Computed values

## BaCuAsS4 (space group I-4, #82)
r2SCAN+rVV10 results
root-mean-square displacement of Ba along one axis at 0 K: 0.044 Å
root-mean-square displacement of Cu along one axis at 0 K: 0.054 Å
root-mean-square displacement of As along one axis at 0 K: 0.044 Å
root-mean-square displacement of S along one axis at 0 K: 0.061 Å

## pseudowollastonite-type SrSiO3
r2SCAN results
root-mean-square displacement of Sr along one axis at 0 K: 0.040 Å
root-mean-square displacement of Si along one axis at 0 K: 0.042 Å
root-mean-square displacement of O along one axis at 0 K: 0.059 Å

## 2-MnP4 (space group P-1, #2)
r2SCAN results
root-mean-square displacement of Mn along one axis at 0 K: 0.034 Å
root-mean-square displacement of P along one axis at 0 K: 0.042 Å

## Ag2MnAlTe4 (space group I-4, #82)
r2SCAN+rVV10 results
root-mean-square displacement of Ag along one axis at 0 K: 0.053 Å
root-mean-square displacement of Mn along one axis at 0 K: 0.053 Å
root-mean-square displacement of Al along one axis at 0 K: 0.058 Å
root-mean-square displacement of Te along one axis at 0 K: 0.045 Å